Computed values

Formula & Symmetry & System & Method & Static dielectric constant κ \\
\hline
scheelite-type ScVO4 & I41/a & -1.5% biaxial strain in the (001) plane & DFT (r2SCAN) & 20 \\